r2SCAN+D4 predicts that tetragonal Y<sub>5</sub>N<sub>3</sub>F<sub>4</sub> (I4/mmm) has an energy width ΔE of the transparent range above the lowest plasmon resonance of 0.76 eV, a spectral width of the hyperbolic region of 0.48 eV, a chroma √(a*² + b*²) of 32, a L* value of 59, an a* value of 9 and a b* (yellowness/blueness) of 31.
DFT-r2SCAN gives spinel Ti<sub>2</sub>MnO<sub>4</sub> an energy width ΔE of the transparent range above the lowest plasmon resonance of 0.48 eV, a spectral width of the hyperbolic region of 0.00 eV, a chroma √(a*² + b*²) of 5, a L* value of 45, an a* value of -4 and a b* (yellowness/blueness) of 2.
DFT-r2SCAN predicts that TbAl2C2 (#164) has an energy width ΔE of the transparent range above the lowest plasmon resonance of 0.04 eV, a spectral width of the hyperbolic region of 1.44 eV, a chroma √(a*² + b*²) of 5, a L* value of 57, an a* value of 3 and a b* (yellowness/blueness) of 4.
DFT-r2SCAN predicts that Sc5HfTi2N8 (P2/m) has an energy width ΔE of the transparent range above the lowest plasmon resonance of 0.56 eV, a spectral width of the hyperbolic region of 0.00 eV, a chroma √(a*² + b*²) of 40, a L* value of 41, an a* value of 37 and a b* (yellowness/blueness) of -15.
DFT-r2SCAN predicts that hexagonal Ga<sub>3</sub>In<sub>2</sub>O<sub>7</sub> (P6<sub>3</sub>/mmc) has an energy width ΔE of the transparent range above the lowest plasmon resonance of 3.37 eV, a spectral width of the hyperbolic region of 0.09 eV, a chroma √(a*² + b*²) of 30, a L* value of 16, an a* value of 26 and a b* (yellowness/blueness) of -14.
DFT-r2SCAN predicts that cubic Bi<sub>4</sub>AgBa<sub>3</sub>O<sub>12</sub> (Im-3m) has an energy width ΔE of the transparent range above the lowest plasmon resonance of 0.70 eV, a spectral width of the hyperbolic region of 0.00 eV, a chroma √(a*² + b*²) of 23, a L* value of 27, an a* value of -4 and a b* (yellowness/blueness) of -22.
DFT-r2SCAN predicts that cubic SrVO3 (Pm-3m) has an energy width ΔE of the transparent range above the lowest plasmon resonance of 1.36 eV, a spectral width of the hyperbolic region of 0.00 eV, a chroma √(a*² + b*²) of 17, a L* value of 45, an a* value of 0.00 and a b* (yellowness/blueness) of -17.
r2SCAN+D4 predicts that Y2Hg9Ge4F24 (P-1) has an energy width ΔE of the transparent range above the lowest plasmon resonance of 3.62 eV, a luminous transmittance in daylight (10 nm film) of 75 %, a spectral width of the hyperbolic region of 1.19 eV, a chroma √(a*² + b*²) of 10, a L* value of 74 and an a* value of -1.
DFT-r2SCAN predicts that trigonal Rb<sub>3</sub>C<sub>6</sub>F<sub>2</sub> (P-3m1) has an energy width ΔE of the transparent range above the lowest plasmon resonance of 1.28 eV, a spectral width of the hyperbolic region of 1.15 eV, a chroma √(a*² + b*²) of 85, a L* value of 64, an a* value of 19 and a b* (yellowness/blueness) of 83.
r2SCAN+rVV10 predicts that trigonal HfSc<sub>2</sub>Se<sub>6</sub> (P-31m) has an energy width ΔE of the transparent range above the lowest plasmon resonance of 0.00 eV, a spectral width of the hyperbolic region of 0.00 eV, a chroma √(a*² + b*²) of 18, a L* value of 53, an a* value of -1 and a b* (yellowness/blueness) of -18.
DFT-r2SCAN predicts that orthorhombic YLiCsTe<sub>3</sub> (Cmcm) has an energy width ΔE of the transparent range above the lowest plasmon resonance of 1.09 eV, a spectral width of the hyperbolic region of 0.18 eV, a chroma √(a*² + b*²) of 16, a L* value of 41, an a* value of 1 and a b* (yellowness/blueness) of -16.
r2SCAN+rVV10 gives tetragonal La<sub>4</sub>Se<sub>4</sub>I (I4/m) an energy width ΔE of the transparent range above the lowest plasmon resonance of 0.05 eV, a spectral width of the hyperbolic region of 0.00 eV, a chroma √(a*² + b*²) of 8, a L* value of 45, an a* value of -3 and a b* (yellowness/blueness) of 8.
DFT-r2SCAN predicts that tetragonal Bi<sub>2</sub>Ca<sub>5</sub>O<sub>5</sub> (P4/mmm) has an energy width ΔE of the transparent range above the lowest plasmon resonance of 1.03 eV, a spectral width of the hyperbolic region of 1.05 eV, a chroma √(a*² + b*²) of 8, a L* value of 87, an a* value of -1 and a b* (yellowness/blueness) of 8.
r2SCAN+rVV10 predicts that hexagonal ZrN (P6<sub>3</sub>/mmc) has an energy width ΔE of the transparent range above the lowest plasmon resonance of 0.00 eV, a spectral width of the hyperbolic region of 0.00 eV, a chroma √(a*² + b*²) of 16, a L* value of 87, an a* value of -4 and a b* (yellowness/blueness) of 15.
DFT-r2SCAN predicts that cubic Si<sub>16</sub>C<sub>15</sub>N (I-43m) has an energy width ΔE of the transparent range above the lowest plasmon resonance of 1.77 eV, a spectral width of the hyperbolic region of 0.00 eV, a chroma √(a*² + b*²) of 9, a L* value of 45, an a* value of -1 and a b* (yellowness/blueness) of -9.
DFT-r2SCAN gives LiTiO2 (I41/amd) an energy width ΔE of the transparent range above the lowest plasmon resonance of 2.32 eV, a chroma √(a*² + b*²) of 63, a L* value of 77, an a* value of 5, a b* (yellowness/blueness) of 63 and a smallest principal plasma frequency ħω_p of 1.73 eV.